Formula; Space group; Case; Theory; Remark; Result; expt.
intermetallic LaCu₅; F-43m; -; PET-MAD-S 1.6 (machine-learned potential); -; "aggregate compressional wave velocity V_P 3.880 km s⁻¹; aggregate shear-wave velocity V_S 1.798 km s⁻¹; Debye temperature from elastic wave velocities 243.5 K"; LaCu5 (Haucke compound, P6/mmm): Debye temperature 258.9 K (polycrystal, calorimetric, low-temperature calorimetry)
intermetallic Zr₂Ti₂Zn; Cmmm; -; DFT-HSE06; -; mean density of states in a window of roughly ±0.2 eV centred on E_F 0.774 states/eV per atom; -
GaSeBr7; Pc; +2% uniaxial strain along [100]; GW (G0W0@PBEsol); -; calculated direct band gap 3.833 eV; -
BaSe2Te; P-421m; -; TASK; -; m_h* (harmonic average over directions) 1.313 m_e; -
CaOF; C2/m; (001) in-plane biaxial strain of +3.6%, no out-of-plane cell relaxation; DFT-r2SCAN; doubtful: two programs disagree under PBEsol; strain-induced change in total energy 20.76 meV atom⁻¹; -
Pb₃Zn₃S₂Se₄; Cm; -; DFT-PBEsol; -; m_h* (harmonic average over directions) 0.633 m_e; -
In₅Ga₂AlN₈ (indium gallium aluminum nitride); P3m1; -; DFT (LDA); doubtful: it includes the strain energy of another functional's geometry; enthalpy of formation -0.62 eV per atom; -
Au₃BiSe₄ (gold bismuth selenide); I-42m; -; SCAN+rVV10; -; mean density of states in a window of roughly ±0.2 eV centred on E_F 0.575 states/eV per atom; -
LaAlSiO₅; C2/c; -; DFT-PBEsol; -; "absorption edge at α = 10 μm⁻¹ 5.348 eV; reflectance (589 nm) 10.87 %; RI at 589 nm 1.984; extinction coefficient κ (λ = 589 nm) 0.000; RI at 193 nm 2.500; extinction coefficient κ (λ = 193 nm) 0.580"; -
K2Cd2STeSe; Cm; +1.5% biaxial strain in the (001) plane; LAK; -; calculated energy band gap 1.91 eV; -
Re₃Ge (rhenium germanide); Pm-3n; -; DFT-r2SCAN; without LO-TO splitting; highest phonon wavenumber at q = 0 (without LO–TO splitting) 212 1/cm; -
C₃F₃BrN₂S₃; P2₁/m; -; rVV10; -; lowest optical phonon frequency at Γ (imaginary shown as negative) 27.19 1/cm; -
Pd3Te8; R-3; -; MS0; -; atomic volume 24.4 A^3/atom; -
La5Y3Sb8; R-3m; +2.25% biaxial strain in the (0001) plane; PET-OMAD-S (machine-learned potential); -; "strain-induced change in total energy 3.032 meV atom⁻¹; mean in-plane normal stress in the tension-positive convention 0.587 GPa"; -
Ba2FePtO6; Fm-3m; +0.8% biaxial strain in the (110) plane; DFT-HSE06; -; calculated energy band gap 0.00 eV; -
Mg₄La₄BiSb₃O₂; Amm2; -; DFT-r2SCAN; -; bulk modulus 70 GPa; -